Computed values

Formula & System & Method & Remark & Result \\
\hline
low-density a-InGaZnO4 model with ρ = 4.75 g·cm⁻³ & O atom (neighbours Ga at 1.81 Å (which has 4 O), Zn at 1.89 Å (4 O), Zn at 1.93 Å (4 O)), no defects, quench #8, broadening = 1 eV, energy calibrated to expt. ZnO peak & LAK with a full core hole on r²SCAN geometries & not checked against measurements; a learned potential made the glass & O K-edge XAS peak cross-section (1st of 2 peaks) 0.89 Mb; cross section at the 2nd of 2 maxima in the O K-edge NEXAFS 0.95 Mb \\
amorphous indium gallium zinc oxide with an atomic ratio of In:Ga:Zn = 1:1:2 & O atom (neighbours Zn at 1.85 Å (which has 3 O), Zn at 2.02 Å (4 O), Zn at 2.02 Å (4 O), In at 2.14 Å (5 O)), 1 eV broadening applied, energies calibrated with the experimental ZnO peak, for defect-free quenched realization 7 after reorganising to a lower-energy structure & r²SCAN with a full core hole & not checked against measurements; a learned potential made the glass & O K-edge XAS peak cross-section (1st of 3 peaks) 1.00 Mb; cross section at the 2nd of 3 maxima in the O K-edge NEXAFS 0.88 Mb; σ_abs at the 3rd of 3 O K-edge peaks 0.49 Mb \\